[r²SCAN] diamond cubic elemental silicon, Os interstitial, net spin 1 μB at charge +1 and 2 μB at charge 0 (remark: from an extrapolated curve; such barriers missed their lab check, and real ones can be far lower): classical hole trapping barrier from configuration-coordinate potential energy curves, defect charge 0 before capture = 0.19 eV
[r²SCAN] InGaZnO4 (indium gallium zinc oxide) in P2/m, pair made of the H interstitial and the F interstitial, with its cations ordered, net spin 1 μB at charge +1 and 0 μB at charge 0 (remark: the same atoms are lower as another defect; one charge would lose its carrier to a band; the carrier changes its orbital on the way; such barriers missed their lab check, and real ones can be far lower): classical activation energy for electron capture at charge +1, from the CC diagram = 0.11 eV
[DD-r2SCAN] wurtzite gallium mononitride in P63mc, pair made of a N-site vacancy and Sc incorporated on the Ga sublattice, net spin 1 μB at charge 0 and 2 μB at charge -1 (remark: the spin is unsure; such barriers missed their lab check, and real ones can be far lower): classical activation energy for electron capture at charge 0, from the CC diagram = 0.02 eV, non-radiative electron-capture barrier by Marcus theory, starting from charge state 0 = 0.02 eV
[HISS] monoclinic HfO2 in P21/c, Ti on Hf's site, net spin 1 μB at charge -1 and 2 μB at charge -2 (remark: such barriers missed their lab check, and real ones can be far lower): classical activation energy for electron capture at charge -1, from the CC diagram = 0.03 eV, non-radiative electron-capture barrier by Marcus theory, starting from charge state -1 = 0.03 eV
[HISS] alpha-quartz SiO2 in P3221, Os on Si's site, net spin 2 μB at charge 0 and 3 μB at charge -1, in a metastable form at charge 0 (remark: a lower electronic state was found; from an extrapolated curve; such barriers missed their lab check, and real ones can be far lower): classical hole trapping barrier from configuration-coordinate potential energy curves, defect charge -1 before capture = 2.47 eV
[HSE] β-trisilicon tetranitride, Se incorporated on the N sublattice, on the N site with 3 Si neighbours at a mean 1.73 Å, net spin 0 μB at charge +1 and 1 μB at charge 0, in a metastable form at charge +1 (remark: one charge is never the lowest (negative U); one vibration describes it poorly; from an extrapolated curve; such barriers missed their lab check, and real ones can be far lower): classical activation energy for electron capture at charge +1, from the CC diagram = 0.03 eV, non-radiative electron-capture barrier by Marcus theory, starting from charge state +1 = 0.03 eV, hole capture barrier from Marcus theory (initial charge state 0) = 0.25 eV
[r²SCAN] 4H-carborundum, S incorporated on the C sublattice, on the hexagonal site of C, net spin 0 μB at charge +2 and 1 μB at charge +1 (remark: such barriers missed their lab check, and real ones can be far lower): classical hole trapping barrier from configuration-coordinate potential energy curves, defect charge +1 before capture = 0.78 eV
[r²SCAN] beta-Ga2O3 in C2/m, vacancy of O next to interstitial H, on the O site with 3 Ga neighbours at a mean 1.91 Å, net spin 1 μB at charge +2 and 0 μB at charge +1, in a metastable form at charge +1 (remark: one charge is never the lowest (negative U); the pair isn't bound at some charges; the host also self-traps holes; from an extrapolated curve; such barriers missed their lab check, and real ones can be far lower): classical hole trapping barrier from configuration-coordinate potential energy curves, defect charge +1 before capture = 0.00 eV